Computed values

Zr2TiSiO8 (space group I-4m2) by DFT-PBEsol => E<sub>form</sub> -3.24 eV per atom
hexagonal YAlO<sub>3</sub> (space group #194) by DFT-PBEsol => relative energy E<sub>rel</sub> (reference: Pm-3m structure) -21.44 meV per atom
Pb<sub>2</sub>TiSnO<sub>6</sub> (space group #225), +3% uniaxial strain along [001] by CHGNet 0.3.0 (machine-learned potential) => volume 13.4 Å^3/atom
MgMnS2 (space group C2/m), +2.25% shear strain between [001] and [010] by DFT-PBE => magnetic moment per atom 0.00 Bohr magnetons per atom
Pb2HfRuO6 (space group I4/m) by DFT-PBEsol => volume 12.9 Å^3/atom
Sb2Te3, sheet, +0.5% biaxial strain in its plane by PBE+D3(BJ) => valence band maximum below the vacuum level 4.94 eV
In2GaSb3Se9, sheet by DFT-PBEsol (remark: doubtful) => electron effective mass m* 0.13 m₀
CsRb<sub>3</sub>Se<sub>6</sub> (space group #8), -1.5% biaxial strain in the (001) plane by DFT-PBEsol => electron effective mass m* 0.49 m₀